Calculated properties

rutile SnO2 [P4_2/mnm], technetium-for-tin substitution (TcSn), charge 0, spin 3/2, about D2h symmetry
functional: HSE06 hybrid DFT
total spin population on the O atoms: 0.50 electrons
total spin population on the Sn atoms: 0.05 electrons
total spin population on the Tc atoms: 2.45 electrons

monoclinic ZrO2, ruthenium-for-zirconium substitution (RuZr), Q = 0, S = 1, ~C1
functional: HSE06 hybrid DFT
total spin population on the O atoms: 0.38 electrons
total spin population on the Ru atoms: 1.59 electrons
total spin population on the Zr atoms: 0.03 electrons